formula & system & functional & remark & result \\
\hline
a free-standing (101) film of 12 cation layers cut from non-polar orthorhombic (Pbcn) Hf0.5Zr0.5O2 & indexed on a 4.9 × 5.7 × 5.2 Å cell, Hf and Zr in alternate planes, bare & r²SCAN+rVV10 & not checked against measurements & mean bond length in cation layer 7 (counted from the face with the higher vacuum level) 2.089 Å; mean bond length in cation layer 8 (counted from the face with the higher vacuum level) 2.088 Å; mean bond length in cation layer 9 (counted from the face with the higher vacuum level) 2.089 Å; mean bond length in cation layer 10 (counted from the face with the higher vacuum level) 2.081 Å; mean bond length in cation layer 11 (counted from the face with the higher vacuum level) 2.108 Å; mean bond length in cation layer 12 (counted from the face with the higher vacuum level) 2.088 Å \\
polar o-phase (Pca21) ZrO2 (101) film with 8 layers of metal ions and vacuum on both sides & polar along c, each face carrying 4 H2O per 37 Å² surface cell & r²SCAN+rVV10 & not checked against measurements; it may have no barrier to the lower form; only metastable & mean bond length in cation layer 7 (counted from the polarization's positive face) 2.144 Å; mean bond length in cation layer 8 (counted from the polarization's positive face) 2.139 Å \\